Calculated properties

HSE06 run on NiIr₃ intermetallic in Pm3̄m, No. 221 (remark: doubtful) finished: incompressibility = 313 GPa
PBEsol run on RuAl₂ intermetallic in Pnma, No. 62 finished: incompressibility = 174 GPa
PBEsol run on yttrium silver telluride YAgTe₂ in P3̄m1, No. 164 finished: incompressibility = 58 GPa
MACE-MPA-0 (machine-learned potential) run on WMoCo2 in Cmmm finished: incompressibility = 279 GPa